| compound | case | functional | remark | result |
|---|---|---|---|---|
| association complex formed by TaH3Br2 and SiH4 in the gas phase before they exchange ligands to yield TaH4Br and SiH3Br | singlet state | ωB97X-D3(BJ) | - | Ta–Br distance (bond broken in the reaction) 2.49 Å; Mayer bond order of the Ta–Br bond broken in the reaction 1.01; Si–H distance (bond broken in the reaction) 1.54 Å; Mayer bond order of the Si–H bond broken in the reaction 0.67; r(Ta–H) for the bond made in the reaction 2.05 Å; Mayer bond order of the Ta–H bond formed in the reaction 0.24 |
| S replacing Si at the (114)[1-10] STGB in C11b MoSi2 | solute on the Si site 0.7 Å away from the interface plane, boundary area of 0.81 nm² per solute atom | r2SCAN | not checked against measurements | segregation energy from substitutional solution in the MoSi2 bulk (negative when the solute is bound) -0.54 eV |